Formula & Space group & Case & Method & Remark & Relaxation energy (charge -1, from the geometry of charge 0) [eV] \\
\hline
monoclinic HfO2 & P21/c & C on O's site, on the O site with 4 Hf neighbours at a mean 2.20 Å, net spin 0 μB at charge 0 and 1 μB at charge -1 & DD-r2SCAN & one charge is never the lowest (negative U); a lower electronic state was found; from an extrapolated curve; such values missed their lab check & 3.65 \\